HSE predicts that SrGa₂Cl₈ (P2/c) has a calculated band gap of 5.70 eV.
r²SCAN gives Er₂Fe₁₇C₃ (R3̄m) a main component Vzz of the EFG tensor at C of 0.85 ×10²¹ V/m² and an asymmetry parameter η of the C EFG tensor of 0.43.
r2SCAN+U predicts that LaMn₂CmO₆ (Pmc2₁) has an a-axis hole mass mh,a of 2.1 m_0, an effective hole mass along the crystallographic c axis of 2.4 m_0 and a mh* (∥ b) of 2.8 m_0.
r²SCAN gives Ag₃Au₁₂Sn (P4/mmm) a number of electrons in occupied 5p states per Sn atom of 2.8 and a DOS-weighted average of E − EF over occupied Sn 5p states of -4.31 eV.
r2SCAN+rVV10 predicts that BaYCuTeSe₂ (Cmcm) has a number of electrons in occupied 5p states per Ba atom of 6.0, an occupied Ba 5p band centre relative to the VBM of -13.48 eV, a number of electrons in occupied 4d states per Y atom of 1.9, a number of electrons in occupied 3d states per Cu atom of 9.8, an occupied Cu 3d band centre relative to the VBM of -2.14 eV and a number of electrons in occupied 5s states per Te atom of 1.7.
r²SCAN predicts that AgAu₅Sn₆ (C2/m) has a σ_abs/V for a small spherical nanoparticle in water at λ = 400–700 nm of 11 μm²/μm³ and a σ_abs/V for a small spherical nanoparticle in water at λ = 700–1350 nm of 1.4 μm²/μm³.
r²SCAN gives HfTi2GaC (P4/mmm) a bare conduction-electron plasma energy Ep of 3.11 eV, an energy of the lowest plasmon mode of 17.75 eV, an opaque-surface solar absorptance α_sol of 52 %, a T_vis of a 10 nm film of 20 %, a width of the photon-energy range with hyperbolic dispersion of 0.00 eV and an average interband ε₂ between 800 and 2500 nm of 18.
HSE gives KYPaS4 (Imma) a calculated minimum direct energy gap of 1.87 eV.